Mg3Al2O6 (R3m) / rigid-ion Morse (force field) / average volume per atom: 10 Å^3/atom